We ran r2SCAN with half a core hole on an O atom (neighbours Ga at 1.82 Å (which has 4 O), Zn at 1.93 Å (5 O), In at 2.26 Å (6 O)) in a-InGaZnO$_{4}$ cooled at a rate of 3 × 10¹² K/s (defect-free melt-quenched model 2, after rearrangement to a lower-energy configuration, 1 eV broadening, energies calibrated against the measured peak of ZnO) (remark: not checked against measurements; a learned potential made the glass) and found that its O K-edge σ$_{abs}$ at peak 1 of 3 is 1.12 Mb, its O K-edge absorption cross section at the 2nd of 3 peaks is 0.86 Mb and its O K-edge absorption cross section at the 3rd of 3 peaks is 0.44 Mb.